DFT results

Compound  Space group  Method  Smallest vertical energy difference, up to 5 eV, between the electron band and the next band near the conduction band edge in HSE06 [eV]
Ga2Si2O7  P21/c  HSE06  1.89
InGaO$_3$ II  -  HSE06  1.89
hexagonal BTO  P6$_3$/mmc, No. 194  HSE06  0.19
Cd2Sb2O7  Fd-3m  HSE06  2.95